Computed values

Formula & Symmetry & System & Functional & Energy relative to the unstrained cell [meV/atom] & Mean in-plane stress, positive in tension [GPa] \\
\hline
Sn2GeSiO8 & P2/m & -3% biaxial strain in the (001) plane & rigid-ion Morse (force field) & 24.71 & -13.05 \\
In2Ga2SeTe3 & Fmm2 & +2.4% biaxial strain in the (001) plane & PBEsol & 5.869 & 1.462 \\
BaPbSn2O6 & Amm2 & +2% biaxial strain in the (001) plane & SevenNet-l3i5 (machine-learned potential) & 9.400 & 5.026 \\
TiPt3Si4 & Pm & +3% biaxial strain in the (001) plane & PET-MAD-S 1.6 (machine-learned potential) & 16.28 & 5.321 \\